Simulation summary

Ti2Cr2ZnSi7 (space group C2/c, #15) by r²SCAN → shear modulus 108 GPa, elastic modulus 256 GPa
CuSn4S8 (space group F-43m, #216) by r²SCAN → shear modulus 27 GPa, elastic modulus 69 GPa
ZnNiWO6 (space group P42nm) by r²SCAN+U → shear modulus 95 GPa, elastic modulus 248 GPa
ScCoC2 (space group Amm2, #38) by r²SCAN → shear modulus 104 GPa, elastic modulus 264 GPa
ordered Hf0.25Ti0.75C (space group R-3m, #166) by PBEsol → shear modulus 186 GPa, elastic modulus 450 GPa
Sr2ZnTiO5 (space group Ima2, #46) by r²SCAN → shear modulus 51 GPa, elastic modulus 133 GPa
Zn2GaO3F (space group P41) by r²SCAN → shear modulus 56 GPa, elastic modulus 150 GPa
Zn3Ga4Al3Ge3N13 (space group C2221) by r²SCAN → shear modulus 112 GPa, elastic modulus 283 GPa